Calculated properties

Within r2SCAN meta-GGA, In2AlGaAs3Sb (space group Pm) (remark: doubtful: it includes the strain energy of another functional's geometry) is found to have an energy of mixing from In2Ga2As3Sb and In2Al2As3Sb in the Pm structure of -3.378 meV/atom.